Simulation summary

With HSE06, we obtain for monoclinic Sc<sub>3</sub>K<sub>3</sub>Se<sub>2</sub>STe<sub>3</sub> [Cm] (+1.6% uniaxial strain along [100], other dimensions held) a theoretical minimum direct energy gap of 2.325 eV.

Calculations on trigonal AlBPSb [P3m1] (-1% biaxial strain in the (0001) plane) with SCAN0 yield a theoretical minimum direct energy gap of 2.818 eV.

Calculations on Al3In2As5 [Imm2] with HSE06 yield a theoretical minimum direct energy gap of 1.711 eV.

Calculations on tetragonal ZnAu<sub>2</sub>SiTe<sub>4</sub> [I-4] with GW (G0W0 from r²SCAN) yield a theoretical minimum direct energy gap of 0.568 eV.

With PBEsol, we obtain for rhombohedral Ga<sub>2</sub>InB<sub>2</sub>P<sub>5</sub> [R3m] (at 1.5 GPa) (remark: doubtful: the gap is so narrow that the bands may be crossed or inverted) a theoretical minimum direct energy gap of 0.350 eV.

With HISS, we obtain for tetragonal Al<sub>3</sub>CuAs<sub>2</sub>S<sub>2</sub> [P-4m2] a theoretical minimum direct energy gap of 2.687 eV.

With PBEsol, we obtain for orthorhombic AgCs<sub>4</sub>I<sub>3</sub> [Cmmm] (at 8 GPa) a theoretical minimum direct energy gap of 0.856 eV.

Calculations on monoclinic LiSeO<sub>3</sub>F [C2/m] with HSE06+D3(BJ) yield a theoretical minimum direct energy gap of 6.112 eV.